DFT results

[HSE06 on r2SCAN geometries] amorphous InGaZnO4, Ga atom (bonded to 4 O; to 5 O without the defect; 3.95 Å from the defect) at an O vacancy (charge +2; the missing O was bonded to 1 In, 1 Ga and 1 Zn; nearest metals In at 2.2 Å, Ga at 2.4 Å, Zn at 2.7 Å, Zn at 2.8 Å and In at 3.2 Å) (remark: such values missed their lab check; a learned potential made the glass): C_Q (e²qQ/h) of ⁷¹Ga = -14.3 MHz